First-principles data

According to PBEsol, ordered Hf0.25Zr0.25Ti0.5N (I4/mmm) has a density of states N(E) averaged over approximately E_F ± 0.4 eV of 0.407 states/eV per atom.
According to r2SCAN, Al4 Co1 Ni1 Rh2 (P4/mmm) has a density of states N(E) averaged over approximately E_F ± 0.4 eV of 0.373 states/eV per atom, a spin polarization near E_F of 24.95 % and a maximum spin magnetic moment on a single atom of 0.838 Bohr magnetons.
At the r2SCAN level, HfGe2 (Cmcm) shows a density of states N(E) averaged over approximately E_F ± 0.4 eV of 0.272 states/eV per atom.
According to vdW-DF-C09, a neutral C vacancy (next to 4 W) in WSiC2 (P3m1) (32-atom cell) has a density of states N(E) averaged over approximately E_F ± 0.4 eV of 0.299 states/eV per atom.
At the PBEsol level, a neutral vacant Ag site (8-fold site) in Ag5 Ba1 (P6/mmm) (periodic cell with 36 atoms) shows a density of states N(E) averaged over approximately E_F ± 0.4 eV of 0.418 states/eV per atom.
At the PBEsol level, N substituting for C in Y2CH2 (P-3m1) (substitution level 1/6) shows a density of states N(E) averaged over approximately E_F ± 0.4 eV of 0.204 states/eV per atom.
According to TPSS, Al3 In1 Mg17 Sn3 (C2) has a density of states N(E) averaged over approximately E_F ± 0.4 eV of 0.422 states/eV per atom.
According to revPBE, TaB2 (Cmmm) has a density of states N(E) averaged over approximately E_F ± 0.4 eV of 0.332 states/eV per atom.
According to PBEsol, a neutral vacant Cr site in C2 Cr1 Mo1 (P6_3/mmc) (periodic cell with 32 atoms) has a density of states N(E) averaged over approximately E_F ± 0.4 eV of 0.465 states/eV per atom.
At the PBEsol level, a neutral Cu vacancy (site 2 of 4) in Cu6AlSn (Pmm2) (32-atom cell) shows a density of states N(E) averaged over approximately E_F ± 0.4 eV of 0.305 states/eV per atom.
At the PBE level, a neutral Ni antisite on the Fe site in Co1 Fe4 Ni3 (Cmmm) (periodic cell with 32 atoms) shows a density of states N(E) averaged over approximately E_F ± 0.4 eV of 0.904 states/eV per atom, a spin polarization near E_F of -46.24 %, a net spin magnetization integrated over the cell of 53.8 Bohr magnetons and a maximum spin magnetic moment on a single atom of 2.695 Bohr magnetons.
At the LAK level, O substituting for N (next to 2 Mo and 4 Ta) in Mo1 N2 Ta1 (Pmm2) (O doping level: 6.25%) shows a density of states N(E) averaged over approximately E_F ± 0.4 eV of 0.396 states/eV per atom.
At the LDA level, Au1 Ga1 Li2 (F-43m) shows a density of states N(E) averaged over approximately E_F ± 0.4 eV of 0.284 states/eV per atom.
At the PBEsol level, a neutral vacant Ge site (site 8 of 9) in ordered Sn0.1Ge0.9 (Cm) (periodic cell with 30 atoms) (remark: doubtful: it relaxed to a cell whose proportions differ from the given one's by over 8%) shows a density of states N(E) averaged over approximately E_F ± 0.4 eV of 0.234 states/eV per atom.
At the PBE level, S substituting for As in As2 Pd1 (Pa-3) (S doping level: 6.25%) shows a density of states N(E) averaged over approximately E_F ± 0.4 eV of 0.293 states/eV per atom.
According to PBE+D3(BJ), As substituting for Te in S3 Sn1 Te1 Ti1 (P3m1) (substitution level 1/4) has a density of states N(E) averaged over approximately E_F ± 0.4 eV of 0.212 states/eV per atom.
According to r2SCAN, a neutral vacant Ga site in ordered MnGa0.5Al0.5Sn (P4mm) (periodic cell with 24 atoms) has a density of states N(E) averaged over approximately E_F ± 0.4 eV of 0.467 states/eV per atom, a spin polarization near E_F of -32.29 %, a net spin magnetization integrated over the cell of 26.97 Bohr magnetons and a maximum spin magnetic moment on a single atom of 3.565 Bohr magnetons.
According to PBEsol, O substituting for N in C1 N1 Zr2 (P-6m2) (substitution level 1/8) has a density of states N(E) averaged over approximately E_F ± 0.4 eV of 0.260 states/eV per atom.
According to LDA, N substituting for S (next to 3 Ta) in S2 Se2 Ta1 W1 (P3m1) (substitution level 1/8) (remark: doubtful) has a density of states N(E) averaged over approximately E_F ± 0.4 eV of 0.344 states/eV per atom.
According to LDA, a neutral S vacancy (site 2 of 3) in Sn2S3Te (P3m1) (24-atom cell) has a density of states N(E) averaged over approximately E_F ± 0.4 eV of 0.335 states/eV per atom.
At the PBE level, ordered W0.75Mo0.25Si2 (P2/m) shows a density of states N(E) averaged over approximately E_F ± 0.4 eV of 0.130 states/eV per atom.
At the PBE level, a neutral Co vacancy in Co3NiSi8 (Pm-3m) (24-atom cell) shows a density of states N(E) averaged over approximately E_F ± 0.4 eV of 0.263 states/eV per atom.
According to PBEsol, Pb substituting for Cu in Al1 Cu1 Te2 (R-3m) (substitution level 1/7) (remark: doubtful) has a density of states N(E) averaged over approximately E_F ± 0.4 eV of 0.328 states/eV per atom.
At the LDA level, Fe substituting for Rh (8-fold site) in Al6 Co1 Rh3 Ru2 (Pmmm) (Fe doping level: 16.7%) shows a density of states N(E) averaged over approximately E_F ± 0.4 eV of 0.438 states/eV per atom, a spin polarization near E_F of -29.27 %, a net spin magnetization integrated over the cell of 1.711 Bohr magnetons and a maximum spin magnetic moment on a single atom of 1.537 Bohr magnetons.